DFT results

According to r²SCAN, W4Ta2Er4TlRbO24 [P-1] has an atomic volume of 20.2 Å3/atom.
At the r²SCAN level, AlLu3YbSiO9 [P21/c] shows an atomic volume of 13.0 Å3/atom.
According to r²SCAN, half-Heusler PtMgSb [F-43m] has an atomic volume of 20.7 Å3/atom.
At the r2SCAN+U level, Mo8CrO27 [Ama2] shows an atomic volume of 12.9 Å3/atom.